DFT results

compound & space group & system & functional & remark & lowest optical phonon at the zone centre (negative if imaginary) [cm⁻¹] \\
\hline
willemite-II Si3N4 & I-43d, no. 220 & at p = 4 GPa & SevenNet-0 (machine-learned potential) & - & 256.3 \\
CoPdPAs & Pmm2, no. 25 & - & MACE-MPA-0 (machine-learned potential) & doubtful: it relaxed to a cell whose proportions differ from the given one's by over 8% & -62.78 \\
TaNbC2 & P-3m1 & on the lattice of TaMoC2 & r²SCAN & - & -34.69 \\
MoSe2 & - & sheet, +2% uniaxial strain in its plane, at right angles to a shortest lattice vector, other dimensions held & GGA-PBEsol & - & 165.8 \\
SiSn & Pmma, no. 51 & ε_biax = -3.6% in the (100) plane & GFN1-xTB (tight binding) & - & -82.03 \\
Ta3AlC4 & Cmmm, no. 65 & - & GGA-PBE & - & 79.39 \\
Hf2CSn MAX phase & - & - & PET-MAD-S 1.6 (machine-learned potential) & - & 53.49 \\
InScAl2N4 & P-42m, no. 111 & - & GGA-PBEsol & - & 167.4 \\
ZrSe2 & - & sheet & GGA-PBE & - & 94.20 \\
Si2GeSn & P-4m2, no. 115 & ε_biax = +0.5% in the (110) plane & GGA-PBEsol & - & 71.74 \\
rock salt PbSe & - & ε_biax = -2% in the (111) plane & GGA-PBEsol & - & 55.91 \\
1T-PtSe2 & - & ε_biax = +2.4% in the (0001) plane & vdW-DF-C09 & - & 151.4 \\
hcp Mg & P63/mmc, no. 194 & -3.6% (11-20) biaxial strain, out-of-plane dimension fixed & GGA-PBE & - & 133.2 \\
R8 Si & R-3, no. 148 & ε_biax = +2% in the (0001) plane & PET-MAD-S 1.6 (machine-learned potential) & - & 150.7 \\
Al2Au & Fm-3m, no. 225 & in the Al2Cu lattice & GGA-PBE & - & 287.9 \\
InGa3Sb4 & Pm, no. 6 & - & GGA-PBE & - & 30.81 \\